When iPrNH2 adsorbed on α-cristobalite SiO2(101) with 4.9 single silanols per nm² (molecular adsorbate, areal density 0.61 nm⁻²) is calculated with ωB97M-V//r2SCAN+rVV10 (remark: the same calculation in r2SCAN+rVV10 missed its lab check), the adsorption energy, negative when adsorption is favourable is -0.94 eV.
When CH3 adsorbed on Ru(0001) precovered with 6.9 CH3 per nm² (1.02 nm² cell) is calculated with optB88-vdW//rev-vdW-DF2 (remark: the same calculation in rev-vdW-DF2 missed its lab check on clean surfaces), the surface binding energy of the adsorbate, Eb (negative if bound) is -2.04 eV and the adsorption energy difference from the bare surface (positive if weaker) is 0.29 eV.
When MoCl4 on C2H5-precovered Mo(110) (3.6 C2H5/nm²) (periodic surface cell of 1.12 square nanometres) is calculated with RPBE//rev-vdW-DF2 (remark: the same calculation in rev-vdW-DF2 missed its lab check on clean surfaces; it may split as it lands), the surface binding energy of the adsorbate, Eb (negative if bound) is -2.01 eV.
When HCl adsorbed on hydroxylated monoclinic HfO2(001) with 7.6 × 10¹⁴ bridging OH per cm² (molecular adsorbate, areal density 0.95 nm⁻²) is calculated with RPBE-D3//r2SCAN+rVV10 (remark: not checked against measurements; at best metastable, as a reacted form is lower in r2SCAN+rVV10), the adsorption energy, negative when adsorption is favourable is -0.33 eV.
When HI on Si(100)-(2×1) with each dimer atom capped by a single H (molecular adsorbate, areal density 0.85 nm⁻²) is calculated with ωB97M-V//r2SCAN+rVV10 (remark: not checked against measurements), the adsorption energy, negative when adsorption is favourable is -0.20 eV.
When Pd(acac)2 adsorbed on hydroxylated α-Al2O3(0001), with 15.3 bridging OH per nm² (coverage 0.73 per nm², intact) is calculated with HSE06-D3//r2SCAN+rVV10 (remark: not checked against measurements), the adsorption energy, negative when adsorption is favourable is -1.79 eV.
When Nb(NtBu)(NEt2)3 adsorbed on bare Cu(111) (molecular adsorbate, areal density 0.67 nm⁻²) is calculated with rev-vdW-DF2 (remark: the same calculation in r2SCAN+rVV10 missed its lab check), the adsorption energy, negative when adsorption is favourable is -1.21 eV.
We ran RPBE-D3//r2SCAN+rVV10 on EtOH adsorbed on Ge(100)-(2×1), with one OH and one H on each dimer, and every OH on the same side of the row (molecular adsorbate, areal density 0.78 nm⁻²) (remark: not checked against measurements) and found that its adsorption energy, negative when adsorption is favourable is -0.70 eV.
When Co(tmeda)Cl2 adsorbed on Co/Si-terminated CoSi(100) precovered with 14.1 Si per nm² (1.56 nm² cell, tmeda: tetramethylethylenediamine) is calculated with RPBE//rev-vdW-DF2 (remark: the same calculation in rev-vdW-DF2 missed its lab check on clean surfaces; the surface itself rearranges; an adsorbed state may be short-lived), the surface binding energy of the adsorbate, Eb (negative if bound) is -0.05 eV.
We ran r2SCAN+rVV10//rev-vdW-DF2 on CHCCHCO adsorbed on Rh(111) (remark: the same calculation in rev-vdW-DF2 missed its lab check; the slab's lower magnetic state isn't used) and found that its surface binding energy of the adsorbate, Eb (negative if bound) is -4.63 eV and its E_form (ref. CH4(g), H2O(g), H2(g)) is 4.87 eV.
When Ta(NtBu)(NEt2)3 adsorbed on amorphous Si3N4 with 4.3 NH2 and 4.3 NH per nm² (molecular adsorbate, areal density 0.43 nm⁻²) is calculated with ωB97M-V//r2SCAN+rVV10 (remark: not checked against measurements; one small patch, and a learned potential made the glass; the surface is metastable, as it has a lower form), the adsorption energy, negative when adsorption is favourable is -1.38 eV.